a parallel bilayer of CdI2-type ZnBr2 on HfSe2 midway between AbC AbC and AbC BcA stacking, sites lettered from the bottom, anions in capitals, strained to a common lattice by rev-vdW-DF2 (remark: not checked against measurements) => dipole potential step (upper vacuum relative to lower vacuum) 81.8 mV
antiparallel MgCl$_{2}$/PtSe$_{2}$ heterobilayer with AbC BaC stacking (MgCl$_{2}$ on top), stacking listed bottom to top, anions in uppercase, layers strained to a common in-plane lattice constant by optB86b-vdW (remark: not checked against measurements) => dipole potential step (upper vacuum relative to lower vacuum) 168.8 mV, in-plane rigid-layer mode frequency 17.2 cm^-1, interlayer breathing mode of rigid layers 34.6 cm^-1